Calculated properties

Au4 Ba2 Ge3 In1 (P4̄m2)
functional: r²SCAN
mean atomic volume: 23.6 A^3/atom

Al2 Ca3 Pt6 (Im3̄m)
functional: r²SCAN
mean atomic volume: 19.4 A^3/atom

LaTiPt2Zn (I-4m2)
functional: r²SCAN
mean atomic volume: 19.8 A^3/atom

Ba3 Mn1 S5 (I4/mcm)
functional: r2SCAN+rVV10
mean atomic volume: 26.7 A^3/atom

Ca1 Ga1 Pt1 Sr1 (Amm2)
functional: r²SCAN
mean atomic volume: 27.1 A^3/atom

BaMgAl (I4/mmm)
functional: r²SCAN
mean atomic volume: 32.0 A^3/atom

As1 Co1 V1 (F4̄3m)
functional: r²SCAN
mean atomic volume: 13.9 A^3/atom

C₁₁H₁₄N₂O₆S (P2₁)
functional: r2SCAN+rVV10
mean atomic volume: 9.6 A^3/atom

Gd1 O16 P4 Y3 (Cm)
functional: r²SCAN
mean atomic volume: 12.1 A^3/atom

Tl2NpS2Cl2 (C2/m)
functional: r2SCAN+rVV10
mean atomic volume: 29.5 A^3/atom

SrRhGa11 (C2/m)
functional: r²SCAN
mean atomic volume: 18.5 A^3/atom

Br6 Cl2 Fe1 Li6 (I4/mmm)
functional: r2SCAN+U
mean atomic volume: 20.9 A^3/atom

BaCuScSeS2 (Cmcm)
functional: r²SCAN
mean atomic volume: 22.6 A^3/atom

Ir2 Zn1 Zr3 (Pmma)
functional: r²SCAN
mean atomic volume: 18.1 A^3/atom

As1 B2 Li1 O6 (R3̄)
functional: r²SCAN
mean atomic volume: 8.7 A^3/atom

AgGaGe2O6 (C2/c)
functional: r²SCAN
mean atomic volume: 14.0 A^3/atom

Ag2 Ba1 S2 Si1 Te2 (C2)
functional: r2SCAN+rVV10
mean atomic volume: 26.7 A^3/atom

As1 Bi1 Sc4 Se2 (P2/m)
functional: r²SCAN
mean atomic volume: 22.1 A^3/atom

Co5 Rh1 S8 (F4̄3m)
functional: r²SCAN
mean atomic volume: 15.1 A^3/atom

Ag2As2Se5 (C2/m)
functional: r2SCAN+rVV10
mean atomic volume: 25.4 A^3/atom

Cu1 La2 Pt4 Sn3 (P4̄m2)
functional: r²SCAN
mean atomic volume: 21.8 A^3/atom

C₁₄H₂₆CuO₂₀S₂ (P1̄)
functional: r2SCAN+rVV10
mean atomic volume: 9.1 A^3/atom

Cu1 Mg5 Pd6 (Immm)
functional: r²SCAN
mean atomic volume: 15.2 A^3/atom

Ca1 La1 N2 Rh2 (P4̄m2)
functional: r²SCAN
mean atomic volume: 17.1 A^3/atom